Computed values

| formula | symmetry | method | remark | ΔH$_{f}$ [eV/atom] | measured |
|---|---|---|---|---|---|
| NiLi$_{2}$SiO$_{4}$ | Fmm2 | GGA-PBEsol | - | -2.1 | - |
| Ti$_{4}$S$_{2}$Se$_{3}$Te$_{3}$ | P3m1 | PBE+D3(BJ) | - | -1.0 | - |
| In$_{5}$CdLi$_{6}$ | P3m1 | rSCAN | doubtful: it includes the strain energy of another functional's geometry | -0.4 | - |
| orthorhombic CoTe2 | Pnnm | SevenNet-l3i5 (machine-learned potential) | doubtful: it includes the strain energy of another functional's geometry | -0.2 | formation enthalpy = -19.5 kcal/mol (measured at 603-723 K, corrected to 298 K with estimated heat capacity change, emf cell) |
| Hf$_{2}$PbSnO$_{6}$ | Amm2 | GGA-PBEsol | - | -2.6 | - |
| GeSc$_{2}$S$_{2}$Te$_{2}$ | I$\bar{4}$m2 | GGA-PBEsol | - | -1.0 | - |
| Zn$_{6}$STe$_{5}$ | P$\bar{4}$m2 | GGA-PBEsol | - | -0.4 | - |
| Al$_{7}$P$_{4}$As$_{3}$ | Cm | r2SCAN meta-GGA | doubtful: it includes the strain energy of another functional's geometry | -0.7 | - |
| MoGeSi | Cm | PW91 | doubtful: it includes the strain energy of another functional's geometry | -0.2 | - |
| Cd$_{3}$ZnBe$_{2}$Se$_{6}$ | P1 | WC | doubtful: it includes the strain energy of another functional's geometry | -0.6 | - |
| ordered Hf$_{0.5}$Zr$_{0.5}$N | P4mm | PW91 | doubtful: it includes the strain energy of another functional's geometry | -2.0 | - |
| SnCs$_{2}$Br$_{3}$I$_{3}$ | R3m | TPSS | - | -1.2 | - |